DFT results

- BaZnBe2F8 in C2/m: r²SCAN formation energy -3.46 eV/atom